First-principles data

According to r2SCAN+rVV10, Si–B–O glass (17 at.% Si, 74 at.% B and 9 at.% O, 2.063 g/cc) (remark: a learned potential made the glass; this method failed its lab check; its conductivities tend to be low) has an AF thermal conductivity at 300 K of 0.887 W/mK and an α(300 K) of 0.418 mm²/s.

At the r2SCAN+rVV10 level, In-Zn-O glass (cation ratio In:Zn = 61:39) (remark: a learned potential made the glass; this method failed its lab check; its conductivities tend to be low) shows an AF thermal conductivity at 300 K of 0.788 W/mK and an α(300 K) of 0.306 mm²/s.

At the r2SCAN+rVV10 level, titanium zirconium oxide glass (Ti0.88Zr0.12O2) (remark: a learned potential made the glass; this method failed its lab check; its conductivities tend to be low) shows an AF thermal conductivity at 300 K of 1.19 W/mK and an α(300 K) of 0.454 mm²/s.

At the r2SCAN+rVV10 level, SiBPOx glass (Si:B:P = 47:34:19) (remark: a learned potential made the glass; this method failed its lab check; its conductivities tend to be low) shows an AF thermal conductivity at 300 K of 0.732 W/mK and an α(300 K) of 0.441 mm²/s.

According to r2SCAN+rVV10, SiC glass (atomic ratio Si:C = 17:83, 2.499 g/cc) (remark: a learned potential made the glass; this method failed its lab check; its conductivities tend to be low) has an AF thermal conductivity at 300 K of 1.33 W/mK and an α(300 K) of 0.703 mm²/s.

At the r2SCAN+rVV10 level, InGaHfOx glass (In:Ga:Hf = 64:23:13) (remark: a learned potential made the glass; this method failed its lab check; its conductivities tend to be low) shows an AF thermal conductivity at 300 K of 0.786 W/mK and an α(300 K) of 0.313 mm²/s.

According to r2SCAN+rVV10, ZnMgInGaOx glass (Zn:Mg:In:Ga = 48:30:12:10) (remark: a learned potential made the glass; this method failed its lab check; its conductivities tend to be low) has an AF thermal conductivity at 300 K of 0.820 W/mK and an α(300 K) of 0.309 mm²/s.

According to r2SCAN+rVV10, titanium bismuth oxide glass (Bi/(Ti+Bi) = 0.2) (remark: a learned potential made the glass; this method failed its lab check; its conductivities tend to be low) has an AF thermal conductivity at 300 K of 0.959 W/mK and an α(300 K) of 0.380 mm²/s.